Calculations on a Si vacancy near the interface of HfO2/SiO2 on Si(110) (6.5 Å into the Si from interface 4, the lower (110) face of Si against SiO2, at a site bonded to 4 Si, Fermi level at the VBM of Si, against Si) with HISS (remark: one site in one model; a nearby site is lower; a lower state of another sort isn't counted; not checked against measurements) yield a formation energy (charge +2) of 4.31 eV, a formation energy (charge +1) of 4.23 eV, a formation energy (charge -1) of 5.51 eV and a formation energy (charge -2) of 6.76 eV.
Calculations on atomic H adsorbed on Al/Rh-terminated RhAl(110) precovered with 13.8 H per nm² (1.01 nm² cell) with RPBE//rev-vdW-DF2 (remark: the same calculation in rev-vdW-DF2 missed its lab check on clean surfaces) yield a formation energy (against H2(g)) of 0.07 eV and a change in adsorption energy from the clean surface (positive if weaker) of 0.44 eV.
With HISS, we obtain for In on Al's site near the interface of Al2O3 on As-terminated In0.5Ga0.5As(001) (0.4 Å into the amorphous Al2O3 from interface 1, the upper As-terminated (001) face of In0.5Ga0.5As against Al2O3, at a site bonded to 4 O, Fermi level at the VBM of In0.5Ga0.5As, against tetragonal In and fcc Al) (remark: one site in one model; includes a wider rearrangement of the stack; a hybrid's energy for a metal is a doubtful reference; not checked against measurements) a formation energy (charge 0) of 3.71 eV.
With r2SCAN+rVV10, we obtain for a vacancy on a W site near the interface of amorphous Al2O3 on monolayer WSe2 (3.2 Å into the monolayer WSe2 from interface 2, at a site bonded to 6 Se, Fermi level at the VBM of monolayer WSe2, against bcc W) (remark: one site in one model; includes a wider rearrangement of the stack; the carrier is trapped on other atoms nearby; not converged with the cell's size; a broken-symmetry spin state; not checked against measurements) a formation energy (charge -3) of 7.68 eV.
With HISS, we obtain for near-interface V_O, amorphous Al2O3 on 1L MoS2 (6.3 Å deep in amorphous Al2O3 from interface 2, site coordinated to 3 Al, E_F = 0 measured from the VBM of 1L MoS2, molecular O2 reference) (remark: one site in one model; includes a wider rearrangement of the stack; an unsure charge correction; not checked against measurements) a formation energy (charge +1) of 3.44 eV.
With r2SCAN+rVV10//rev-vdW-DF2, we obtain for CC(O)O adsorbed on the Pt(111) surface (remark: the same calculation in rev-vdW-DF2 missed its lab check) a formation energy (against CH4(g), H2O(g) and H2(g)) of 4.20 eV.
Calculations on nitrogen on the oxygen site near the interface of SiO2 on polar-face Al0.25Ga0.75N (2.5 Å into the amorphous SiO2 from interface 2, the N face, (000-1), of Al0.25Ga0.75N against SiO2, at a site bonded to 2 Si, Fermi level at the VBM of Al0.25Ga0.75N, against N2 molecules and O2 molecules) with HISS (remark: one site in one model; includes a wider rearrangement of the stack; not checked against measurements) yield a formation energy (charge +3) of 1.65 eV.
With HISS, we obtain for a-In-Ga-Zn-O (In:Ga:Zn = 1:1:2) containing an O_i defect (site hosting a peroxide anion at net defect charge 0, cation–O distances 1.93 Å (Ga) and 2.04 Å (Zn) for one atom, 1.89 Å (Ga) and 1.97 Å (Zn) for the other, electron chemical potential at the CBM, ½O2 reference state) (remark: a learned potential made the glass; not checked against measurements, and a related check on crystals missed; one site in one model; includes a lasting rearrangement of the glass) a formation energy (charge 0) of 1.00 eV.
With r²SCAN, we obtain for a near-interfacial O_i defect in the Al2O3-on-4H-SiC(0001) structure (5.2 Å into the amorphous Al2O3 from interface 2, the C face, (000-1), of 4H-SiC against Al2O3, bonded to 2 Al at charge 0, bonded to 3 Al at charge -2, Fermi level at the VBM of 4H-SiC, against O2 molecules) (remark: one site in one model; not checked against measurements) a formation energy (charge -1) of 0.65 eV.
With HSE06, we obtain for interstitial O in amorphous In-Zn oxide (In:Zn = 2:1) (at a site where it rests at charge 0 as a peroxide ion, with O bonded to In at 2.21 Å, In at 2.37 Å, and O bonded to In at 2.18 Å, In at 2.18 Å, Fermi level at the conduction band minimum, against ½O2) (remark: a learned potential made the glass; not checked against measurements, and a related check on crystals missed; a single hole may be bound too weakly; one site in one model; includes a lasting rearrangement of the glass) a formation energy (charge -1) of 0.86 eV.
Calculations on chlorine substituting for oxygen in amorphous gallium zinc oxide with Ga:Zn = 5:1 (O site, pre-defect bonds to Ga of 1.85/1.85/1.89 Å, E_F = E_C, vs. ½Cl2 and ½O2) with HISS (remark: a learned potential made the glass; not checked against measurements; one site in one model; a lower form of another sort isn't counted) yield a formation energy (charge +1) of 4.41 eV.
With optB88-vdW//rev-vdW-DF2, we obtain for CH2CHCH2 adsorbed on Al/Ir-terminated IrAl(110) precovered with 3.9 Al per nm² (1.02 nm² cell) (remark: the same calculation in rev-vdW-DF2 missed its lab check on clean surfaces) a formation energy (against CH4(g) and H2(g)) of 1.51 eV and a change in adsorption energy from the clean surface (positive if weaker) of -0.50 eV.
Calculations on a-La2O3/a-HfO2 interface with a nearby oxygen vacancy (a-HfO2 side, 1.2 Å from interface 2, local coordination 3 Hf + 1 La, Fermi level at the valence band maximum of a-La2O3, O2 molecule reference) with HISS (remark: one site in one model; a lower structure may be missing; not checked against measurements) yield a formation energy (charge +2) of -2.42 eV.
With HSE06 (relaxed in HSE06), we obtain for a-In-Ga-Zn-O (In:Ga:Zn = 2:1:3) containing an O_i defect (at a site where it rests at charge 0 as a peroxide ion, with O bonded to Zn at 2.01 Å, Ga at 2.13 Å, Zn at 2.39 Å, and O bonded to Zn at 1.98 Å, Zn at 2.09 Å, In at 2.50 Å, Fermi level at the conduction band minimum, against ½O2) (remark: a learned potential made the glass; not checked against measurements, and a related check on crystals missed; one site in one model; includes a lasting rearrangement of the glass) a formation energy (charge -2) of -0.25 eV.
Calculations on Ru(cyclo[CCHCHCHCH])Cp adsorbed on Al/Ru-terminated RuAl(110) with optB88-vdW//rev-vdW-DF2 (remark: the same calculation in rev-vdW-DF2 missed its lab check; an adsorbate's ring lies on the surface, and has nearly left its metal) yield a formation energy (against Ru(s), CH4(g) and H2(g)) of 9.80 eV.
With r2SCAN+rVV10//rev-vdW-DF2, we obtain for CH2C(C)NH2 adsorbed on Co/Si-terminated CoSi2(110) (remark: the same calculation in rev-vdW-DF2 missed its lab check) a formation energy (against CH4(g), NH3(g) and H2(g)) of 3.64 eV.
Calculations on interstitial O near the a-Al2O3/a-InGaZnO4 interface (6.0 Å into the amorphous InGaZnO4 from interface 2, bonded to 2 O at charge +2, bonded to 1 Ga + 3 In + 1 Zn at charge -2, Fermi level at the VBM of amorphous InGaZnO4, against O2 molecules) with r²SCAN (remark: one site in one model; not checked against measurements) yield a formation energy (charge -1) of 2.09 eV.
Calculations on OH adsorbed on Mo(321) precovered with 2.7 CH2CHCH2 per nm² (1.11 nm² cell) with r2SCAN+rVV10//rev-vdW-DF2 (remark: the same calculation in rev-vdW-DF2 missed its lab check on clean surfaces) yield a formation energy (against H2O(g) and H2(g)) of -1.70 eV and a change in adsorption energy from the clean surface (positive if weaker) of 0.29 eV.
Calculations on interstitial O near the interface of amorphous Al2O3 on bixbyite In2O3(001) (2.7 Å into the amorphous Al2O3 from interface 2, bonded to 1 Al + 1 In + 1 O at charge +2, bonded to 3 Al at charge -2, Fermi level at the VBM of bixbyite In2O3, against O2 molecules) with HSE06 (remark: one site in one model; not checked against measurements) yield a formation energy (charge 0) of 0.83 eV.
With RPBE//rev-vdW-DF2, we obtain for SiI3 on the Ni/Si-terminated NiSi(010) surface (b < a < c setting) (remark: the same calculation in rev-vdW-DF2 missed its lab check; an adsorbate has partly split; some starts fell apart, so it may be short-lived) a formation energy (against HI(g), SiH4(g) and H2(g)) of -2.22 eV.
Calculations on interstitial H near the interface of SiO2 on relaxed Si0.25Ge0.75(001) (8.6 Å into the Si0.25Ge0.75 from interface 1, bonded to 1 Ge + 1 Si at charge +1, bonded to 1 Si at charge -1, Fermi level at the VBM of Si0.25Ge0.75, against H2 molecules) with HISS (remark: one site in one model; not checked against measurements) yield a formation energy (charge +1) of 1.01 eV, a formation energy (charge 0) of 1.81 eV and a formation energy (charge -1) of 2.14 eV.
With r²SCAN, we obtain for interstitial C near the a-SiO2/a-InGaZnO4 interface (1.4 Å into the amorphous InGaZnO4 from interface 2, bonded to 1 Ga + 2 O at charge +2, bonded to 2 O + 1 Zn at charge 0, Fermi level at the VBM of amorphous InGaZnO4, against graphite) (remark: one site in one model; includes a wider rearrangement of the stack; the defect moves or rebonds away from this site; not converged with the cell's size; not checked against measurements) a formation energy (charge 0) of 1.91 eV.
Calculations on Cp adsorbed on Cu(111) with optB88-vdW//rev-vdW-DF2 (remark: the same calculation in rev-vdW-DF2 missed its lab check) yield a formation energy (against CH4(g) and H2(g)) of 5.20 eV.
Calculations on near-interface V_S, amorphous HfO2 on 1L MoS2 (1.5 Å into the monolayer MoS2 from interface 1, at a site bonded to 3 Mo, Fermi level at the VBM of monolayer MoS2, against orthorhombic S8) with r2SCAN+rVV10 (remark: one site in one model; not checked against measurements) yield a formation energy (charge 0) of 3.11 eV and a formation energy (charge -2) of 6.23 eV.